First-principles data

[DFT-HSE06] Si-backed O dangling bond (one Si neighbour) near the SiO2/Si(110) interface, 5.7 Å into the amorphous SiO2 from interface 1, total charge 0, reaction: O-H → bare O + H on a nearby anion (remark: one path at one site in one model; not checked against measurements): forward barrier = 2.57 eV, reverse barrier = 0.11 eV, reaction energy (final less initial state) = 2.46 eV
[DFT-r2SCAN] Ge dangling bond back-bonded to three Si atoms near the SiO2/relaxed Si0.75Ge0.25(001) interface, 0.5 Å into the Si0.75Ge0.25 from interface 2, total charge +1, reaction: Ge-H + H in a bond of the channel → bare Ge + H2 (remark: one path at one site in one model; may include a change elsewhere in the stack; the reactants have a lower arrangement; the same calculation in HSE06 missed its lab check): forward barrier = 1.38 eV, reaction energy (final less initial state) = 0.82 eV
[HISS] near-interface Ge dangling bond with two Si and one Ge back-bonds at SiO2 on strain-relaxed Si0.5Ge0.5(001), 0.5 Å into the Si0.5Ge0.5 from interface 2, total charge 0, reaction: Ge• + HF → Ge-F + H (remark: one path at one site in one model; the released atom ends up bonded, not free; not checked against measurements): forward barrier = 1.32 eV, reverse barrier = 1.33 eV, reaction energy (final less initial state) = 0.00 eV
[RPBE] dangling bond of As3≡Ga• type near the In0.5Ga0.5As(110)/Al2O3 interface, 0.8 Å into the In0.5Ga0.5As from interface 2, the lower (110) face of In0.5Ga0.5As against Al2O3, total charge 0, reaction: Ga-H → bare Ga + H in a nearby bond (remark: one path at one site in one model; the bonds that change differ from those named; not checked against measurements): forward barrier = 1.36 eV
[RPBE] Si dangling bond back-bonded to two Si and one O near the HfSiO4/Si(001) interface, 0.7 Å into the Si from interface 1, the upper (001) face of Si against HfSiO4, total charge 0, reaction: Si-H → H in one of that atom's back bonds (remark: one path at one site in one model; the same calculation in HSE06 missed its lab check): forward barrier = 1.85 eV